With r2SCAN meta-GGA, we obtain for copper at an interstitial site (Cu<sub>i</sub>) in zinc blende AsGa (charge +1, atom: Ga with 4 As at 2.44 to 2.50 Å and 1 Cu at 2.87 Å, 2.9 Å from the defect) a ground-state Bader charge of Ga of 0.66 e and a Bader charge difference Δq of Ga (defective minus pristine crystal) of -0.01 e. With r2SCAN meta-GGA, we obtain for a gallium interstitial complexed with phosphorus replacing nitrogen (Ga<sub>i</sub>–P<sub>N</sub>) in α-GaN (charge +3, atom: Ga with 3 N at 1.96 to 1.98 Å, 1 P at 2.42 Å and 6 Ga at 2.43 to 2.62 Å, part of the defect) a ground-state Bader charge of Ga of 1.44 e and a Bader charge difference Δq of Ga (defective minus pristine crystal) of -0.17 e. With r2SCAN meta-GGA, we obtain for Li on Ga's site in beta-Ga2O3 [C2/m] (charge -2, on the Ga site with 6 O at 1.94 to 2.07 Å) an average net Bader charge of 2 gallium atoms at a distance of 3.2 Å from the defect centre of 1.89 e and an average net Bader charge of 2 gallium atoms at a distance of 3.3 Å from the defect centre of 1.89 e. Calculations on Mg on Zn's site next to a vacancy of Zn in InGaZnO4 [P2/m] (Ga and Zn ordered in rows, charge -2, atom: Ga with 5 O at 1.87 to 2.03 Å, 3.1 Å from the defect) with r2SCAN meta-GGA yield a ground-state Bader charge of Ga of 1.93 e and a Bader charge difference Δq of Ga (defective minus pristine crystal) of 0.00 e. Calculations on amorphous SiO<sub>2</sub> with one added Ga atom (q = +1, ensemble mean over amorphous models, lowest-energy site in each) with r2SCAN meta-GGA (remark: a learned potential made the glass) yield a q<sub>Bader</sub>(Ga) of 0.87 e and a net magnetic moment (spin) of 0 μB. With r2SCAN meta-GGA, we obtain for an extra Ga atom in amorphous Al2O3 (charge +1, mean over cells' lowest sites) (remark: a learned potential made the glass) a q<sub>Bader</sub>(Ga) of 0.74 e and a net magnetic moment (spin) of 0 μB. Calculations on a Ga atom (bonded to 3 C, and to O of the surface) of intact adsorbed GaMe3 on bare monoclinic HfO2(-111) (coverage 0.76 per nm²) with r2SCAN on r2SCAN+rVV10 geometries yield a ground-state Bader charge of Ga of 1.40 e, a Bader charge on Ga in the core-hole state, including the charge of the hole of 1.69 e and an adsorbate's uptake of Bader electrons in response to core ionisation (overstates the charge transfer) of 0.19.